Computed values

According to r²SCAN, the (001) surface of scheelite-type BaMoO₄ in I4₁/a, tetragonal (12.6-Å-thick slab) has a surface energy of 0.43 J/m2.